First-principles data

Q: What does r2SCAN give for RbLiIBr (Cmcm)?
A: The calculated band gap is 4.60 eV.